Computed values

According to r2SCAN+rVV10, NaTlSr2I6 (space group R3) has a mean Bader basin volume (Na) of 10.5 Å³, a mean Bader basin volume (Tl) of 33.6 Å³, a mean Bader basin volume (Sr) of 20.7 Å³ and a mean Bader basin volume (I) of 57.4 Å³.